DFT results

[r2SCAN+rVV10] H-passivated Si(001)-2×1, except at the reaction site, with a single subsurface Sb atom just below that site, reaction SiH2Cl2(g) → SiH2Cl* + Cl* (dissociative adsorption) at the two atoms of one dimer (bare Si and bare Si), surface cell area 2.36 nm²: formed Si-Si bond length in the final state (FS) = 2.33 Å, d(Cl-Si) of the new bond, product = 2.09 Å
[a mean-field microkinetic model on rev-vdW-DF2 (worse than guessing on published processes)] AB-type thermal ALD of Mo on the Mo(110) surface with A = MoOF₄ and B = AlH₃(N(CH₃)₃), doses: 10 Pa for 2 s then 100 Pa for 10 s, with 5 s purges (remark: this model missed its lab check; some by-products' volatility is assumed; saturation is unsure, as dense layers rebuild the surface; no growth of Mo, with solid AlF3 favoured; that may be false, as this functional puts deposition too far uphill; the co-reactant alone keeps depositing its own metal; a gap in growth may be false, as a full layer can jam in the model): net growth per cycle (GPC) of Mo at 100 °C = 0.00 atoms/nm²
[r2SCAN] single F-for-O substitution in an amorphous oxide with cation composition In:Ga:Zn = 3:1:1, parent site O, CN = 3: Ga 1.83 Å, In 2.07 Å, In 2.20 Å, Fermi level: CBM, references: ½F₂, ½O₂ (remark: a learned potential made the glass; not checked against measurements; one site in one model): E_form, charge state +1 = -1.27 eV
[PBE0-D3(BJ)] the gas-phase reaction ZnH(OEt) → Zn(OEt) + H: bond dissociation enthalpy, ΔH_298 = 324.4 kJ/mol, entropy of reaction, ΔS_rxn (T = 298 K, P = 1 bar) = 113 J/(mol K)
[RPBE//r2SCAN+rVV10] hydroxylated anatase TiO2(001), with 4.7 terminal OH per nm², after adsorbing 6.2 HF per nm², removal of one surface atom as H2O(g), 1.28 nm² cell (remark: not checked against measurements; a rebuilt layer, which a real surface needn't reach; an upper bound): ΔE_removal at the most favorable site found, with any ligands drawn from the surface = 0.40 eV
[DD-PBE0 on HSE06 geometries] 4H-SiC, Al substituting for Si complexed with an O interstitial defect, 4H polytype, charge 0, spin 1/2, on the quasi-cubic site of Si, about Cs symmetry, nucleus: Si with 1 O at 1.67 Å and 3 C at 1.83 to 1.85 Å, 2.63 Å from the atom with the most spin: Voronoi atomic spin population ρ = 0.015 electrons
[PBEsol] antipolar orthorhombic Pbca Hf₀.₅Zr₀.₅O₂ with a silicon cation fraction of 6.25%, epitaxially strained to the (001) plane of the polar phase at -1% biaxial strain, in its own lowest-energy orientation, single Hf₁₅Zr₁₅Si₂O₆₄ SQS (remark: not checked against measurements): smallest pseudocubic lattice constant = 4.968 Å, intermediate pseudocubic lattice parameter = 5.050 Å, longest edge of the pseudocubic cell = 5.230 Å
[r2SCAN] Ag at the coincidence interface of Mo(001) with TiN(001), one solute atom per 0.79 nm², matched at 8:9 surface cells, rotated by 45°, TiN strained by -0.7% and -0.7% (remark: this method missed its lab check; an idealized interface, with no sites tried inside the TiN): Rice-Wang strengthening energy per solute atom (positive = strengthening, negative = embrittling), solute remaining on the Mo surface = -0.19 eV, ΔW_sep per unit area, solute staying with the Mo slab on separation = -0.04 J/m2
[harmonic transition-state theory on RPBE//rev-vdW-DF2] dissociation of CH₃C(CH₃)NH* into CH₃C(CH₃)N* and H* on Si-terminated hexagonal MoSi₂(101̄1): log10 k_f(200 °C) in s⁻¹ = 6.2, log10 k_f(300 °C) in s⁻¹ = 7.8, log10 k_f(400 °C) in s⁻¹ = 8.9, 300 °C reverse rate constant per site at unit coverages, log10(k/s⁻¹) = 2.3, log10 of the reaction probability per incident gas molecule at 300 °C = -5.8
[rev-vdW-DF2] reaction Sc(CH3NC(CH3)NCH2)Cp2* → ScCp2* + CH3NC(CH3)NCH2* on Al/Sc-terminated Al3Sc(111) (remark: the barrier may be far too high, as the path may not begin at the reactant's lowest pose): breaking Sc-N bond distance at the TS = 3.06 Å, imaginary frequency of the transition state (magnitude, rigid slab) = 45 1/cm, net Bader charge of the adsorbate at the transition state = -1.40 e, ΔE_ZPE‡ for the forward reaction = 0.00 eV
[r2SCAN] amorphous InGaZnO_x (In/Ga/Zn molar ratio 4/2/3), O atom (bonded to 3 In and 1 Ga; 3.03 Å from the defect) at an O vacancy (charge 0; the missing O was bonded to 3 In and 1 Zn; nearest metals In at 1.9 Å, In at 2.2 Å, Zn at 2.3 Å, In at 2.3 Å and Zn at 3.2 Å) (remark: such values missed their lab check; a learned potential made the glass; it may ionize in a larger cell): C_Q(¹⁷O) = 2.37 MHz, η (EFG) = 0.69
[LAK on r2SCAN geometries] amorphous Ga-Zn oxide (Ga:Zn = 5:1), O atom (bonded to 3 Ga at 1.85 to 1.99 Å) (the higher in coupling of 2 such), defect-free, quenched sample 1 (remark: such values missed their lab check; a learned potential made the glass): C_Q(¹⁷O) = 5.52 MHz
[PBE0-D3(BJ)//ωB97X-D3(BJ)] the gas-phase dissociative ionization e⁻ + Sb(vinyl)Cl2 → Sb(vinyl)Cl⁺ + Cl + 2 e⁻ (remark: not checked against measurements): E_th (thermochemical, 0 K) = 11.11 eV
[a mean-field microkinetic model on rev-vdW-DF2 (worse than guessing on published processes)] thermal ALD Ru on Ru(0001), pulse sequence Ru₃(CO)₁₂ → O₂ → CH₃OH, doses: 10 Pa for 2 s then 100 Pa for 10 s then 100 Pa for 10 s, with 5 s purges (remark: this model missed its lab check; the model has no sink for the precursor's carbon, so any that stays limits growth; unlimited, CVD-like growth from an endless supply of gas, with solid C favoured): net growth per cycle (GPC) of Ru at 100 °C = 2.1 atoms/nm², net growth per cycle (GPC) of Ru at 200 °C = 1200 atoms/nm², net growth per cycle (GPC) of Ru at 300 °C = 150000 atoms/nm², net growth per cycle (GPC) of Ru at 400 °C = 140000 atoms/nm²
[r2SCAN + Kubo-Greenwood on PBEsol geometries] VSi2 (P6222), randomly placed V vacancies, 12.2 per 100 lattice sites, or 37% of the V sites, atoms at rest, averaged over directions (remark: not checked against measurements; the host has few or slow carriers, so it may be off severalfold): residual (zero-temperature) resistivity = 208 uOhm cm, ρ_res/c (c = defect concentration) = 17 μΩ cm per % of sites
[r2SCAN+rVV10 on rev-vdW-DF2 geometries] (111) face of bare copper, ordered monolayer of the carboxylic acid C13H23F3O2 (R-COOH → RCOO* + ½ H2, R = 12,12,12-trifluorododecyl), Γ = 4.55 molecules nm⁻², 1/cell (remark: not checked against measurements): SAM formation energy per molecule vs the unfunctionalized surface and gas-phase precursor (negative if exothermic) = -1.85 eV, substrate work function before coating = 4.96 eV